Crystal  Functional  Remark  Reaction energy (each species adsorbed separately) [eV]
the reaction Al(CH3)3F* + MoF4* → Al(CH3)2F* + Mo(CH3)F4* on Mo(110)  optB88-vdW//rev-vdW-DF2  this method puts whole depositions too far uphill; a pose with a barely broken bond is lower  -0.17
CH2C(C)CH(a) → CH2CCH(a) + C(a) on the ruthenium (10-11) surface  RPBE//rev-vdW-DF2  not checked against measurements  -0.66